Calculated properties

Formula & Symmetry & Method & p-type pinning energy relative to the VBM [eV] & n-type Fermi-level limit below EC [eV] \\
\hline
Zn3BeTe4 & P-43m & r2SCAN meta-GGA & -0.64 & 0.99 \\